{"compound": "TaBe2C2 (tantalum beryllium carbide)", "space_group": "P-3m1, No. 164", "method": "DFT-r2SCAN", "net moment [μB per atom]": 0.00}
{"compound": "CaFe11O16 (calcium iron oxide)", "space_group": "Pm, No. 6", "method": "r²SCAN+U", "net moment [μB per atom]": 0.93}